Simulation summary

DFT-PBE run on CsSbCl₆ (C2/c, #15), without spin polarization finished: ρ = 2.81 g/cm3, cohesion energy = 2.63 eV/atom